Ir(EtCp)(CO)2/O2 thermal ALD of Ir on Ir(111) with an additional NH3 pulse at the end of each cycle (doses: 10 Pa for 2 s then 100 Pa for 10 s then 100 Pa for 10 s, with 5 s purges) was studied in a mean-field microkinetic model on RPBE//rev-vdW-DF2 (worse than guessing on published processes) (remark: this model missed its lab check; the precursor already loosens a ligand as it lands; the model has no sink for the precursor's carbon, so any that stays limits growth; etching; that may be false, as this functional puts deposition too far uphill; etching may be this functional's error), where its net Ir growth per cycle (400 °C) equals -42000 atoms/nm².
Within r²SCAN, N on O's site in amorphous In-Ga-Zn oxide (In:Ga:Zn = 2:2:1) (charge 0, with N bonded to Ga at 1.91 Å, In at 2.14 Å, In at 2.26 Å) (remark: a learned potential made the glass) is found to have a Bader charge of that N of -1.13 e.
an O vacancy decorated with NH near the interface of amorphous HfO2 on amorphous InGa3Zn2O8 (distance from interface 1 into the amorphous InGa3Zn2O8: 0.7 Å) was studied in r²SCAN (remark: one site in one model; includes a wider rearrangement of the stack; the passivant doesn't stay bonded at the defect; not checked against measurements), where its binding energy (positive if bound) relative to a free NH radical (charge +1 before and after) equals 3.44 eV.
Within rev-vdW-DF2, chain-C6 adsorbed on Si-terminated NbSi2(10-12) (chain-C6: a chain of bare carbon atoms) (remark: this method missed its lab check) is found to have a formation energy (against CH4(g) and H2(g)) of 8.78 eV.
Within optB88-vdW//rev-vdW-DF2, the Al(CH3)3Br + TaBr4 → Al(CH3)2Br + Ta(CH3)Br4 reaction with all species adsorbed on Al-terminated Al3Ta(110) (remark: this method puts whole depositions too far uphill) is found to have a reaction energy (each species adsorbed separately) of 0.44 eV.
one Ru atom on free-standing pristine monolayer 1T-SnS2 (at the transition state for passing through) was studied in r2SCAN+rVV10, where its distance from the sheet's mid-plane equals 0.98 Å, its Bader charge of Ru equals 0.01 e, its Hirshfeld moment of Ru equals 0.90 μB, its net spin moment equals 2 μB, its shortest Ru-S distance equals 2.08 Å and its shortest Ru-Sn distance equals 2.52 Å.
A C atom (bonded to 3 H and Ga; one of 3 alike) of intact adsorbed GaMe3 on amorphous Al2O3 with 7.2 OH per nm² (coverage 0.90 per nm²) was studied in r2SCAN on r2SCAN+rVV10 geometries (remark: one small patch, and a learned potential made the glass; the surface is metastable, as it has a lower form; a bond of the surface opens), where its Bader charge of C (ground state) equals -0.41 e, its Bader charge of C (with the core hole, counting its charge) equals -1.21 e, its adsorbate's gain of Bader electrons with the core hole (which overstates the charge transfer) equals 0.09 and its range of the initial-state C 1s shifts over the like atoms (highest less lowest) equals 0.29 eV.
Within r²SCAN, Cu migration by the interstitial mechanism in diamond cubic Si (Fd-3m) (path: the lowest for long-range travel, charge +1) (remark: this method missed its lab check) is found to have a migration barrier at a hydrostatic volume change of -1.5% of 0.097 eV, a migration barrier at a hydrostatic volume change of +1.5% of 0.027 eV, a migration barrier at -2% biaxial strain in the (001) plane in the most favourable orientation of 0.128 eV, a migration barrier at +2% biaxial strain in the (001) plane in the most favourable orientation of 0.012 eV, a migration barrier at -1% strain under uniaxial stress along [110] in the most favourable orientation of 0.075 eV and a migration barrier at +1% strain under uniaxial stress along [110] in the most favourable orientation of 0.048 eV.
Within B3LYP-D4/C-PCM, the second intermediate in the aqueous cleavage of the Si-H bond of Si(GeH3)F2-H (a cluster model of SiGe) by F⁻ (3 further explicit waters, etchant at 1 mol/L, associative path; at this point: adduct) is found to have a Si-H distance (bond to the leaving group) of 1.479 Å, a Si-O distance (new bond) of 1.898 Å and an angle between the new bond and the bond to the leaving group of 86 degrees.
Within r2SCAN+rVV10, the reaction BCl3 → BCl2* + Cl* (dissociative adsorption) on unpassivated a-InGaZnO4 surface (in-plane supercell area of 1.16 nm²) (remark: one patch of a glass that a learned potential made; charges from the smooth valence density) is found to have a total Bader charge of the atoms that came from the gas (with the products adsorbed) of 0.21 e.
Within RPBE ΔSCF on r2SCAN+rVV10 geometries, a C atom (in C8H21N2Si; bonded to 3 H and C; one of 4 alike) of reacted SiH2(NEt2)2 (split into C8H21N2Si (on Co and Si) and H (on Co)) on bare CoSi2(111), ending in a Si-Co-Si trilayer (coverage 0.91 per nm²) (remark: its lab check passed, but had no case like this; other products may be lower; the hole is probably overscreened in this small cell) is found to have a core-level C 1s binding energy (from the Fermi level, calibrated to one measured line) of 285.22 eV.
Within HISS, missing O atom near the interface of amorphous Al2O3 with amorphous In3GaZn2O8 (1.4 Å into the amorphous Al2O3 from interface 2, total charge +1, reaction: H in the O vacancy → the vacancy + H on a nearby anion) (remark: one path at one site in one model; the products have a lower arrangement; not checked against measurements) is found to have a reverse barrier of 0.77 eV and a reaction energy (final less initial state) of 1.46 eV.
ZrRuAs (P-62m) (at the r2SCAN equilibrium geometry) was studied in LAK, where its ballistic conductance per area (across the (0001) plane) equals 0.705 ×10¹⁵ S/m², its ballistic conductance per area (across the (10-10) plane) equals 0.280 ×10¹⁵ S/m², its ballistic conductance per area (across the (11-20) plane) equals 0.278 ×10¹⁵ S/m² and its ballistic conductance per area (across the (10-11) plane) equals 0.616 ×10¹⁵ S/m².
gaseous ZrCl2(OtBu) (name: (tert-butoxo)dichlorozirconium) was studied in r2SCAN-D4//ωB97X-D3(BJ) (remark: not checked against measurements), where its vertical ionization energy equals 7.13 eV, its adiabatic ionization energy equals 6.85 eV, its vertical electron affinity equals 0.65 eV, its adiabatic electron affinity equals 0.73 eV and its anion vertical detachment energy equals 0.79 eV.
SnO2 (P42/mnm) with H on 1.56% of the O sites (8.6×10²⁰ cm⁻³) (periodic array of neutral dopants, at the undoped r2SCAN lattice, no spin-orbit coupling) was studied in LAK on r2SCAN geometries (remark: not checked against measurements), where its band velocity relative to the undoped band's (corrected for the array's band folding, at the Fermi surface) equals 0.84, its spectral weight kept by the unfolded band (at the Fermi surface) equals 85 %, its share of the band on H (at the Fermi surface) equals 0.6 % and its share of the band on the replaced atom before doping (at the Fermi surface) equals 0.7 %.
Within r²SCAN, Ta2Se8I (I422) (remark: without dispersion, so weakly bound layers or chains may lie too far apart) is found to have a lattice constant a of 9.733 Å and a lattice constant c of 12.913 Å. Experimentally, it has a = 9.531, c = 12.824 Å (tetragonal, X-ray diffraction).
C on Si's site next to a vacancy of Si in zinc-blende SiGe (F-43m) (an ordered alloy, charge -1, spin 1/2, about Cs symmetry, nucleus: Si with 4 Ge at 2.40 to 2.45 Å, 4.33 Å from the atom with the most spin, mean of 2 alike) was studied in HSE06 (remark: the ground state is unsure; may be spin-contaminated; the isotropic part lacks core polarization), where its principal ²⁹Si hyperfine value (smallest in size) equals -23.5 MHz, its principal ²⁹Si hyperfine value (middle in size) equals -24.4 MHz and its principal ²⁹Si hyperfine value (largest in size) equals -38.1 MHz.
a free-standing (011) slab of polar orthorhombic (Pca21) HfO2 with 8 cation layers (polarization axis c, -1.5% applied biaxial strain, 1 OH⁻ bound to the positively poled surface and as many H⁺ to the negatively poled one per 36 Å² cell) was studied in one-shot HSE06 on r2SCAN+rVV10 orbitals and geometries (remark: not checked against measurements; sensitive to the arrangement of H; the k-mesh can miss a band edge), where its electron affinity (from the bulk band edge, polarization's positive face) equals 1.81 eV and its electron affinity (from the bulk band edge, polarization's negative face) equals 0.85 eV.
Within r²SCAN, the Σ49 (853)[-111] symmetric tilt grain boundary in bcc Mo is found to have a shortest Mo-Mo distance of 2.45 Å.
The reaction [C4H12NSi]* + Hf(NMe2)4 → NMe2* + [C4H12NSi]Hf(NMe2)3* (Hf(NMe2)4 = tetrakis(dimethylamido)hafnium) at a full inhibitor layer of bis(dimethylamino)dimethylsilane (bound by SiMe2(NMe2)2 → SiC4H12N* + C2H6N*; 1.1 per nm²), less one molecule per cell, on bare TiN(100) (1.78 nm² cell, gas at 10 Pa) was studied in transition-state theory on r2SCAN+rVV10 (remark: not checked against measurements; from a constrained structure, not a true saddle; its electronic state is in doubt; the final products' energy is unknown; with estimated vibrations), where its log10 of the net rate per site in s⁻¹, ignoring competing reactions (150 °C) equals -48.0, its log10 of the net rate per site in s⁻¹, ignoring competing reactions (250 °C) equals -36.4 and its log10 of the net rate per site in s⁻¹, ignoring competing reactions (350 °C) equals -28.4.
An O atom (bonded to 3 In; 3.05 Å from the defect) at interstitial H (charge +1; as a hydroxyl; nearest metals Ga at 2.5 Å, In at 2.6 Å, In at 2.6 Å, Zn at 2.8 Å and In at 2.9 Å) in amorphous oxide with a metal composition of In:Ga:Zn = 2:1:1 was studied in LAK on r2SCAN geometries (remark: such values missed their lab check; a learned potential made the glass; the sign means little, as η is near 1), where its quadrupole coupling C_Q of ¹⁷O equals -3.41 MHz.
Within optB88-vdW//rev-vdW-DF2, Rh(C2H4)2–acac bond cleavage in Rh(C2H4)2(acac)*, leaving Rh(C2H4)2* and acac*, on Rh(111) (acac: acetylacetonate) (remark: the same calculation in rev-vdW-DF2 missed its lab check; it probably has a faster way to split) is found to have an activation barrier from the adsorbed reactant of 0.45 eV and an energy of the transition state relative to the gas-phase reactant of -2.03 eV.
the gas-phase dissociation V(NH2)3 → V(NH2)2 + NH2 was studied in PBE0-D3(BJ)//ωB97X-D3(BJ) (remark: not checked against measurements), where its bond dissociation energy at 0 K equals 3.35 eV.
Within r2SCAN + Boltzmann transport with electron-phonon scattering, Heusler LuCu2In (Fm-3m) (remark: this method missed its lab check) is found to have a phonon-limited resistivity at 295 K of 14.0 μΩ cm and an electron mean free path at 295 K, as ρλ over the phonon-limited resistivity of 9.81 nm.